DFT results

Formula & Symmetry & Theory & Calculated band gap with spin-orbit coupling [eV] \\
\hline
Cu2GeTe2S & Imm2 & r2SCAN & 0.00 \\
monoclinic Sr$_2$PtBr & P2$_1$/m, No. 11 & HSE06 & 0.00 \\
hexagonal SrPdAu$_4$ & P$\bar{6}$m2, No. 187 & r2SCAN & 0.00 \\
rhombohedral Fe$_2$Sb$_3$ & R$\bar{3}$c, No. 167 & r2SCAN & 0.00 \\
rhombohedral IrPd$_3$Ga$_4$ & R3, No. 146 & r2SCAN & 0.00 \\
rhombohedral Y$_2$SeI$_2$ & R$\bar{3}$m, No. 166 & r²SCAN+rVV10 & 0.00 \\
Ca3Pt3Al & Cmcm & r2SCAN & 0.00 \\
orthorhombic Ta$_5$Co & Cmmm, No. 65 & r2SCAN & 0.00 \\